First-principles data

r2SCAN gives oxygen vacancy in TiN(001)/m-HfO2(010)/TiN(001) stack with oxygen content raised by 3.7 atoms per nm² (site in the monoclinic-phase HfO2 film with 4 Hf bonds, 4.3 Å from the electrode's outermost plane at interface 1, 9.4×10¹³ cm⁻²) (remark: one site in one model; includes a wider rearrangement of the stack; only its sign was checked against measurements) a shift of the electron barrier (positive if the effective work function rises) of -0.21 eV.